According to HSE06, a threefold-coordinated Ga atom with one dangling bond and three N neighbours, near the interface between SiO$_{2}$ and the polar faces of Al$_{0.25}$Ga$_{0.75}$N (0.6 Å into the Al0.25Ga0.75N from interface 1, the metal face, (0001), of Al0.25Ga0.75N against SiO2, total charge 0, reaction: among the atoms of Ga• + HCl, a step that breaks Ga-Cl, Ga-H, Ga-O and Cl-H and forms Al-Cl and O-H) (remark: one path at one site in one model; not checked against measurements) has an initial-state energy relative to the isolated neutral dangling bond and gas-phase HCl of -0.08 eV and an energy of the final state with respect to the neutral dangling bond plus free HCl of -1.08 eV.